First-principles data

- HfSi in Cmcm: r2SCAN, from the Fermi surface mean plasma frequency 3.87 eV